Computed values

[DFT (r2SCAN)] Cu in Ni at 600 K: free energy of solute segregation to grain boundaries = -0.135 eV, minimum segregation energy = -0.176 eV, volume misfit of the solute atom = 0.826 Å3
[DFT (r2SCAN)] Ti-doped Cu at 850 K: free energy of solute segregation to grain boundaries = -0.404 eV, minimum segregation energy = -0.527 eV, volume misfit of the solute atom = 5.16 Å3
[DFT (r2SCAN)] Pd-doped Ag at 550 K: free energy of solute segregation to grain boundaries = -0.017 eV, minimum segregation energy = -0.025 eV, volume misfit of the solute atom = -3.04 Å3
[DFT (r2SCAN)] C-doped Cu at 600 K: free energy of solute segregation to grain boundaries = -0.752 eV, minimum segregation energy = -0.960 eV, volume misfit of the solute atom = 9.58 Å3
[DFT (r2SCAN)] Pd in Cu at 500 K: free energy of solute segregation to grain boundaries = -0.194 eV, minimum segregation energy = -0.374 eV, volume misfit of the solute atom = 4.03 Å3
[DFT (r2SCAN)] Mg in Pt at 500 K: free energy of solute segregation to grain boundaries = 0.024 eV, minimum segregation energy = -0.188 eV, volume misfit of the solute atom = -0.526 Å3
[DFT (r2SCAN)] Fe-doped Cu at 900 K: free energy of solute segregation to grain boundaries = -0.175 eV, minimum segregation energy = -0.138 eV, volume misfit of the solute atom = 1.30 Å3
[DFT (r2SCAN)] Te-doped Cu at 650 K: free energy of solute segregation to grain boundaries = -0.961 eV, minimum segregation energy = -1.24 eV, volume misfit of the solute atom = 13.4 Å3
[DFT (r2SCAN)] As-doped Cu at 550 K: free energy of solute segregation to grain boundaries = -0.622 eV, minimum segregation energy = -0.862 eV, volume misfit of the solute atom = 5.12 Å3
[DFT (r2SCAN)] Au-doped Al at 500 K: free energy of solute segregation to grain boundaries = -0.470 eV, minimum segregation energy = -0.527 eV, volume misfit of the solute atom = 0.616 Å3
[DFT (r2SCAN)] Pb in Ag at 900 K: free energy of solute segregation to grain boundaries = -0.250 eV, minimum segregation energy = -0.535 eV, volume misfit of the solute atom = 10.4 Å3
[DFT (r2SCAN)] Ge-doped Al at 600 K: free energy of solute segregation to grain boundaries = -0.370 eV, minimum segregation energy = -0.427 eV, volume misfit of the solute atom = 1.99 Å3